Calculated properties

In2Ag5 (space group Cccm, #66) was studied in DFT (r2SCAN), where its unscreened plasma energy of free electrons equals 7.14 eV, its least unscreened plasma energy over polarisations equals 6.73 eV, its lowest plasmon equals 7.63 eV, its plasmonic quality −ε1/ε2 at 633 nm equals 1.4, its sunlight absorbed by an opaque piece equals 17 % and its daylight through a 10 nm film equals 28 %.
Ni2MnPtO8 (space group P2/m) was studied in r2SCAN+U, where its mean Bader basin volume (Ni) equals 7.3 Å³, its mean Bader basin volume (Mn) equals 6.7 Å³, its mean Bader basin volume (Pt) equals 11.4 Å³ and its mean Bader basin volume (O) equals 10.3 Å³.
ScPdLaS3 (space group P21/m, #11) was studied in DFT (r2SCAN), where its volume equals 20 Å³/atom.
Within DFT (r2SCAN), VNpSrO6 (space group P312, #149) is found to have a sizes of spin moments (with spin-orbit coupling, Np) of 1.10 μB, a sizes of spin moments (with spin-orbit coupling, V) of 0.69 μB and a net spin moment (with spin-orbit coupling) of 1.92 μB per formula unit.